DFT results

Task: estimate the r2SCAN+rVV10 result for ZrCd8Hg3Se12 (P1) (remark: the magnetic order is undecided).
Answer: magnetic moment per atom 0.06 μ_B/atom

Task: estimate the HSEsol result for HfBe8Ag16Si7Te32 (I-4).
Answer: calculated band gap 1.77 eV

Q: What does r²SCAN give for Sc24MnSe24S23 (P1)?
A: The bulk elastic modulus is 47 GPa.

Task: estimate the r²SCAN result for the Al5Ni2Ba (103) surface (Immm) (spin polarization neglected).
Answer: surface formation energy 1.20 J m⁻²